{"compound": "CuInSn6", "space_group": "R-3", "system": "-3.6% uniaxial strain along [1-100], other dimensions held", "method": "DFT (PBEsol)", "electronic DOS in a window of about ±0.2 eV centered on the Fermi energy [states/eV per atom]": 0.469, "uniaxial stress (tension positive) [GPa]": -3.247}
{"compound": "NiFe", "space_group": "P4/nmm, tetragonal", "measured": "Fe0.5Ni0.5 (alloy, Fm-3m): ordered moment 2.6 μB (for Fe, neutron diffraction and magnetometry)", "method": "revTPSS", "electronic DOS in a window of about ±0.2 eV centered on the Fermi energy [states/eV per atom]": 0.848, "average Fermi velocity [10⁵ m/s]": 3.283, "spin polarization near the Fermi level [%]": -38.13, "highest spin moment of any atom [μ_B]": 2.474}
{"compound": "HgGaSe2", "space_group": "I4/mcm, tetragonal", "method": "HSE06 hybrid DFT", "electronic DOS in a window of about ±0.2 eV centered on the Fermi energy [states/eV per atom]": 0.325}
{"compound": "Au6InAl", "space_group": "P4/mmm", "method": "HSE12s", "electronic DOS in a window of about ±0.2 eV centered on the Fermi energy [states/eV per atom]": 0.286}
{"compound": "Ir3RuCu2", "space_group": "P4mm, tetragonal", "method": "BEEF-vdW", "electronic DOS in a window of about ±0.2 eV centered on the Fermi energy [states/eV per atom]": 0.896}
{"compound": "HgSiSe", "space_group": "P3m1, trigonal", "system": "at 1 GPa", "method": "rMS-RPBEl", "electronic DOS in a window of about ±0.2 eV centered on the Fermi energy [states/eV per atom]": 0.289, "average Fermi velocity [10⁵ m/s]": 7.553}
{"compound": "B2 IrAl", "space_group": "Pm-3m", "system": "at 4 GPa", "method": "revTPSS", "electronic DOS in a window of about ±0.2 eV centered on the Fermi energy [states/eV per atom]": 0.264, "average Fermi velocity [10⁵ m/s]": 4.545}
{"compound": "NbRu4Ge3", "space_group": "Pmmm", "method": "AM05", "electronic DOS in a window of about ±0.2 eV centered on the Fermi energy [states/eV per atom]": 0.410}